First-principles data

Q: What does ωB97M-V//ωB97X-D3(BJ) give for the gas-phase dissociation CoOCl⁻ → CoO⁻ + Cl (remark: not checked against measurements; a ground state's spin is unsure)?
A: The reaction energy for dissociation at 0 K is 5.38 eV.

Task: estimate the ωB97M-V//ωB97X-D3(BJ) result for the gas-phase dissociation AlCl2(Me-amd)⁺ → AlCl2 + Me-amd⁺ (rearranged) (Me-amd: N,N'-dimethylacetamidinato) (remark: not checked against measurements).
Answer: reaction energy for dissociation at 0 K 5.23 eV